Simulation summary

formula; space group; case; method; surface energy [J m-2]
trigonal Sb7Te(0001) surface; P3m1; -; DFT-LDA; 0.23
monoclinic Ni3PtGe4 (nickel platinum germanide); Pm; (11-1) surface, no spin; r2SCAN meta-GGA; 1.31
rhombohedral La4RuGaTe2 (lanthanum ruthenium gallium telluride); R-3m; (01-15) surface; r2SCAN meta-GGA; 0.53
tetragonal Fe3RuPd12 intermetallic; P4/mmm; (221) surface; r2SCAN meta-GGA; 1.63
wakefieldite (O4VY); -; (100) surface; r2SCAN meta-GGA; 0.64
orthorhombic PbPa2O6 (lead protactinium oxide); Immm; (031) surface; r2SCAN meta-GGA; 0.63
orthorhombic InGa3N4 (indium gallium nitride); Pmn21; (100) surface; r2SCAN meta-GGA; 1.78
Bi2O3; Fd-3m; (111) surface; r²SCAN+rVV10; 0.27
tetragonal Zr3Sb (zirconium antimonide); I-4; (001) surface; r2SCAN meta-GGA; 1.50
tetragonal Mn2SnO6 (manganese tin oxide); P42/mnm; (110) surface; r2SCAN meta-GGA; 1.15
monoclinic La3LiO12Sb2SrZn(20-1) surface; P21; -; r2SCAN meta-GGA; 1.11
tetragonal Pt4Cu2ZnAl intermetallic; P4/mmm; (001) surface; r2SCAN meta-GGA; 1.91